Simulation summary

crystal	symmetry	case	theory	result
Mo2OsB2	Pnnm	-	DFT-r2SCAN	volumetric mass density 12.09 g cm⁻³; energy relative to competing phases 50 meV per atom; atomisation energy per atom 6.72 eV atom⁻¹; electronic DOS g(EF) 0.56 per eV per atom
YInSe3	#160	-	r2SCAN+rVV10	compression modulus 36 GPa
SrLaMgTaO6	#7	-	r2SCAN with the gap of HSE06, with independent particles	maximum principal long-wavelength index of refraction 2.01; oscillator energy in the single-oscillator model of refractive index dispersion 9.9 eV
FeC3O3S	#2	-	DFT-HSE06	calculated smallest direct band-gap energy Eg,dir 3.67 eV
ZnBeO2	#33	carriers: electrons	PBEsol, with HSE06's band energies	best-axis electron mobility from a full-matrix-element calculation 200 cm²/Vs; product of the electron mobility and the 3/2 power of the relative DOS effective mass 46 cm²/Vs; electron momentum relaxation time 42 fs; abs(S) at ne = 10¹⁸ cm⁻³ (same model) 330 μV/K; acoustic-phonon resistivity share ρac/ρ for electrons (nearest 5%) 15 %; DOS effective mass m*d of electrons with HSE06 band energies 0.40 m₀
SrAg	#62	-	DFT-r2SCAN	net spin moment 0.00 μ_B/atom
NaPb2BiO6	#146	(0001) slab	DFT-r2SCAN	surface energy γ 0.54 J/m^2
HfMoN2	#194	-	DFT-HSE06	calculated band gap Eg 0.00 eV